Simulation summary

monoclinic gallium oxide, Sr_Ga, charge +1, spin 1, on the Ga site with 6 O at a mean 2.00 Å, about Cs symmetry, nucleus: Ga with 4 O at 1.82 to 1.87 Å, 2.9 Å from the atom with the most spin, mean of 2 alike by hybrid DFT (HSE06) (remark: a lower, rearranged state exists; the isotropic part lacks core polarization) -> isotropic hyperfine parameter a(⁶⁹Ga) -18.3 MHz, axial hyperfine coupling constant b of ⁶⁹Ga (with A∥ = a + 2b) -0.38 MHz
wurtzite gallium nitride, Mn_Ga-F_N, charge +2, spin 2, about Cs symmetry, nucleus: Ga with 4 N at 1.93 to 1.97 Å, 3.02 Å from the atom with the most spin, mean of 2 alike by r2SCAN on HSE06 geometries (remark: the isotropic part lacks core polarization; in a test radical the isotropic part was over 25% off the all-electron value) -> isotropic hyperfine parameter a(⁶⁹Ga) 14.8 MHz, axial hyperfine coupling constant b of ⁶⁹Ga (with A∥ = a + 2b) 1.22 MHz